First-principles data

[r2SCAN with HSE06 band edges] ZB GaAs, Pd interstitial, best-case growth conditions for incorporation, μ_Pd = -0.62 eV with the elemental standard state as zero (remark: a lower state may be missing; not checked against measurements): E_f(q = 0, E_F = E_VBM) = 1.95 eV, defect formation enthalpy with the Fermi energy at midgap = 1.95 eV
[harmonic transition-state theory on r2SCAN+rVV10//rev-vdW-DF2] reaction Rh(acac)* → Rh(CH3C(O)CHC(CH2)O)* + H* on Si-terminated MnP-type RhSi(011) (axes b < a < c), acac: acetylacetonate (remark: the same calculation in rev-vdW-DF2 missed its lab check on barriers; the barrier may be too low, as DFT didn't follow the whole path): lg(k_fwd/s⁻¹) at 200 °C = 8.1, lg(k_fwd/s⁻¹) at 300 °C = 9.0, lg(k_fwd/s⁻¹) at 400 °C = 9.7, log10 of the backward rate constant in site⁻¹ s⁻¹ at 300 °C and unit coverages = 13.1
[rev-vdW-DF2] adsorbed CH₃N(CH₂)CH₂CHN(C)CH₃ on Al/Co-terminated CoAl(110): d(C_ads–Co_surf), shortest = 1.76 Å, d(C_ads–Al_surf), shortest = 2.36 Å, d(N_ads–Al_surf), shortest = 2.08 Å, longest C–N bond in the adsorbed species = 1.51 Å, r(C–C) within the adsorbate = 1.52 Å
[HSE06] diamond cubic Si (Fd-3m), Fe on Si's site, in its lowest form at each charge (remark: the spin is unsure): relaxation volume ΔV_rel of the 0 charge state = 2.3 Å^3, (dE_f/dε_∥)_min over orientations, (001) biaxial strain, tension positive, q = 0 = -41 meV/%, max. slope of formation energy vs. (001) biaxial tensile strain across orientational variants of the defect, charge 0 = 29 meV/%, minimum ∂E_form/∂ε over orientations, uniaxial tension along [110] with lateral relaxation, charge state 0 = -33 meV/%, maximum ∂E_form/∂ε over orientations, uniaxial tension along [110] with lateral relaxation, charge state 0 = 59 meV/%
[r2SCAN + Landauer transport] H at the Σ5(001) twist GB in fcc Cu, interstitial site, solute coverage 1.56 atoms/nm² (remark: this method missed its lab check on pure metals' clean boundaries; may not be converged): RA_doped − RA_clean = 0.036 fΩ m², Sharvin-corrected specific resistance = 0.194 fΩ m², mean electron reflection probability = 17.7 %, Landauer conductance per unit area = 0.9114 ×10¹⁵ S/m²
[HSE06 on r2SCAN geometries] Ge (Fd3̄m), Sn replacing Ge at the 90° Lomer dislocation, Burgers vector 1/2⟨110⟩, line along ⟨110⟩, glide plane (001), core structure: 5/7 ring, one defect per 16.1 Å of line (remark: the same calculation in r2SCAN missed its lab check in Si; an electronic state is unsure; the crystal between the cell's cores is strongly sheared): defect–dislocation interaction energy, attraction counted as positive, Fermi energy 0.05 eV above the valence band edge = 0.67 eV, defect–dislocation interaction energy, attraction counted as positive, Fermi energy 0.14 eV above the valence band edge = 0.67 eV
[B2GP-PLYP-D3(BJ)//ωB97X-D3(BJ)] the gas-phase dissociative ionization e⁻ + SiMe2(nPr) → SiMe2 + nPr⁺ (rearranged) + 2 e⁻ (remark: not checked against measurements): 0 K thermochemical threshold energy = 9.72 eV
[B2GP-PLYP-D3(BJ)//ωB97X-D3(BJ)] gas-phase dissociative ionization e⁻ + Sn(OMe)3 → Sn(OMe)2⁺ (rearranged) + OCH3 + 2 e⁻ (remark: not checked against measurements): 0 K thermochemical threshold energy = 9.49 eV
[RPBE on PBEsol geometries] Ir (Fm3̄m), substitutional Zn on the Ir site at the 1/2⟨110⟩ edge dislocation, Burgers vector b = 1/2⟨110⟩, ξ = ⟨112⟩, glide on (111), linear defect density of 1 per 9.4 Å (remark: the same calculation in r2SCAN missed its lab check in other metals): defect–dislocation binding energy, positive for attraction = 0.57 eV
[r2SCAN] wurtzite GaN, N-site Si, charge -1, C3v symmetry, atom: the defect's Si, with 4 Ga as neighbours: single-atom spring constant k_max along the stiffest direction with all other atoms clamped = 23.9 eV/Å², second-largest eigenvalue of the single-atom Hessian (all other atoms frozen) = 23.1 eV/Å², on-site force constant along the softest direction (all other atoms fixed) = 22.7 eV/Å²
[r2SCAN+rVV10] polar Pca2_1 ZrO₂(001) slab between the O faces of two IrO₂(100) electrodes shorted together, 8 cation planes thick, rutile IrO2 strained to fit the film, single domain, polarization counted from cubic fluorite, polarity named as it started, planes counted from the interface that the polarization points away from (remark: not checked against measurements; the film didn't stay uniform, so its phase and any polarization are only the starting ones; an electrode reconstructed; an interface reacted): g(E_F) for cation layer 7 = 0.0021 per eV per cation, g(E_F) for cation layer 8 = 0.036 per eV per cation
[r2SCAN] amorphous oxide with a metal composition of In:Ga:Zn = 2:1:2, O atom (bonded to 3 In; to 3 In and 1 Ga without the defect; 3.45 Å from the defect) at an O vacancy (charge 0; the missing O was bonded to 3 In and 1 Ga; nearest metals Ga at 1.8 Å, In at 2.0 Å, In at 2.4 Å, In at 2.5 Å and Ga at 3.5 Å) (remark: not checked against measurements; a learned potential made the glass; with the core hole its sign may differ): initial-state chemical shift of the O 1s binding energy from its mean in the defect-free film = -0.51 eV, initial-state O 1s core-level binding energy shift relative to the same atom in the defect-free structure = -0.50 eV
[r2SCAN] substitutional H on an O site in amorphous indium hafnium oxide (In/Hf = 5/1), charge state -1, H bonded to two In atoms (1.98 and 1.99 Å), closest O 2.47 Å away from H (remark: a learned potential made the glass; this method's wavenumbers just missed their lab check): ω_max of H (harmonic) = 1127 cm-1, Bader charge of H = -0.48 e
[RPBE//PBE0-D3(BJ)] gas-phase reaction cyclo[CH(CH2CH3)CH2CH2CH2CH2CH2] → cyclo[CH(CH2)CH2CH2CH2CH2CH2] + CH3 (remark: not checked against measurements): Δ_rH(298 K) = 328.0 kJ/mol
[r2SCAN+rVV10] bare TiN(100), RuO4 adsorbed on a full inhibitor layer of trimethoxy(propyl)silane (bound by Si(nPr)(OMe)3 → SiC5H13O2* + CH3O*; 1.7 per nm²), 1.78 nm² cell (remark: not checked against measurements): energy of molecular adsorption, with negative values meaning bound = -3.91 eV
[DD-r2SCAN] monoclinic ZrO2 (P21/c), interstitial Zr, in its lowest form at each charge (remark: the supercell may bias an open shell's anisotropy; not checked against measurements): P_min (q = +3, E_F at VBM), lowest principal value of the elastic dipole tensor P_ij (P > 0 for expansion) = 13.1 eV, intermediate principal value of the force dipole tensor (elastic dipole, positive for dilation of the crystal) in the +3 charge state, E_F at the valence band top = 25.9 eV, largest principal value of the elastic dipole tensor in charge state +3 with the Fermi level at the VBM (positive for lattice expansion) = 29.6 eV
[HSE06] an O vacancy near the interface of SiO2 on Si0.5Ge0.5(001) strained to Si, 4.5 Å into the amorphous SiO2 from interface 2, at a site bonded to 2 Si (remark: one site in one model; one charge is only metastable; not converged with the cell's size; this method missed its lab check; includes rebonding): mass-weighted displacement ΔQ between charge states +2 and +1 = 9.2 amu^½ Å
[HSE06 on r2SCAN geometries] amorphous oxide with a metal composition of In:Ga:Zn = 1:1:4, O atom (of a hydroxyl; neighbours Zn at 2.05 Å (which has 4 O), Zn at 2.05 Å (4 O), Zn at 2.15 Å (4 O); H at 0.987 Å; 0.99 Å from the defect) at interstitial H (charge +1; as a hydroxyl; nearest metals Zn at 2.5 Å, Zn at 2.5 Å, Zn at 2.6 Å, Zn at 2.7 Å and Ga at 3.2 Å) (remark: such values missed their lab check; a learned potential made the glass): ¹⁷O QCC (C_Q) = -4.89 MHz, asymmetry parameter of the nuclear quadrupole interaction = 0.33
[LAK on r2SCAN geometries] amorphous indium zinc oxide with an atomic In:Zn ratio of 1:3, In atom (bonded to 5 O at 2.08 to 2.27 Å), quenched structure 4, no defects (remark: such values missed their lab check, which had only other elements; a learned potential made the glass): indium-115 quadrupolar coupling C_Q = -76 MHz
[r2SCAN+rVV10] initially bare MgO(100) after substitution of 0.7 O per nm², each by 2 Cl, cell area 1.41 nm²: E_HOMO of the slab's top half (vs. vacuum level) = -5.98 eV, lowest unoccupied eigenvalue of the upper half of the slab, aligned to the vacuum level = -1.74 eV
[LAK on r2SCAN geometries] amorphous In-Ga-Zn oxide (In:Ga:Zn = 3:1:1), O atom (bonded to 2 In and 1 Ga at 1.83 to 2.12 Å), defect-free, quenched sample 2 (remark: such values missed their lab check; a learned potential made the glass): ¹⁷O QCC (C_Q) = 5.34 MHz
[HSE06] polar orthorhombic (Pca21) HfO2 with Te on 12.5% of the cation sites, stress-free, one quasi-random Hf28Te4O64 cell, single domain, axis 1 the long one and 3 along the polarization as counted from fluorite (remark: not checked against measurements; functionals disagree widely): piezoelectric charge coefficient (d33) = 0.0 pm/V, d33,f of a substrate-clamped film along the c axis = -1.52 pm/V
[r2SCAN] amorphous InGaZnO4, Ga atom (bonded to 4 O; 2.92 Å from the defect) at interstitial H (charge -1; as H on metal; nearest metals Ga at 1.5 Å, Zn at 2.3 Å, Ga at 2.5 Å, Ga at 2.9 Å and Zn at 3.0 Å) (remark: such values missed their lab check; a learned potential made the glass; the structure isn't a minimum in HSE06; usually not the lowest form at this charge): ⁷¹Ga NMR quadrupolar coupling parameter C_Q = -14.2 MHz, asymmetry parameter of the nuclear quadrupole interaction = 0.83
[PBEsol on HSE06 geometries] wurtzite AlN, N vacancy neighboring N-site C, charge +1, spin 1/2, about Cs symmetry, nucleus: Al with 4 N at 1.89 Å, 3.13 Å from the atom with the most spin: ²⁷Al C_Q = -0.85 MHz, Voronoi spin population of the atom = 0.006 electrons